DFT results

| formula | space group | system | theory | remark | result |
|---|---|---|---|---|---|
| argutite (GeO2) | - | Mn_Ge center, dopant-favourable growth limit, (Δμ_Mn, Δμ_Ge) = (-4, -3.25) eV with respect to the elements | r2SCAN with HSE06 band edges | not checked against measurements | defect formation energy at the valence band maximum (q = 0) 0.05 eV; defect formation energy at the valence band maximum (q = -1) 3.25 eV; defect formation enthalpy with the Fermi energy at midgap 0.05 eV |
| Dy2O3 | #206 | Cl_i center, optimal growth conditions for doping, Cl at -1.25 eV on a chemical-potential scale where the pure element is 0 | r2SCAN with HSE06 band edges | a lower state may be missing; the guest's 4f shell is frozen; not checked against measurements | defect formation energy at the valence band maximum (q = +1) 2.36 eV |
| monoclinic HfO2 | #14 | Mo_i center, optimal growth conditions for doping, Mo at 0 eV on a chemical-potential scale where the pure element is 0 | r2SCAN with HSE06 band edges | a lower state may be missing; not checked against measurements | defect formation energy at the valence band maximum (q = -1) 11.16 eV; defect formation energy at the valence band maximum (q = -2) 16.39 eV |
| zinc blende AlSb | - | Pt_i center, optimal growth conditions for doping, Pt at -1.91 eV on a chemical-potential scale where the pure element is 0 | r2SCAN+rVV10 with HSE06 band edges | a lower state may be missing; not checked against measurements | defect formation energy at the valence band maximum (q = 0) 2.51 eV; defect formation energy at the valence band maximum (q = -1) 4.04 eV; defect formation energy at the valence band maximum (q = -2) 5.44 eV; defect formation enthalpy with the Fermi energy at midgap 2.51 eV |